Crystal  Space group  Theory  Lowest zone-center optical phonon frequency (negative if imaginary) [cm^-1]
tetragonal Ga$_2$Ca$_4$N  I4$_1$/amd  PET-OMAD-S (machine-learned potential)  61.04
orthorhombic Zn$_5$Sc$_6$Si  Cmmm  PBEsol  53.82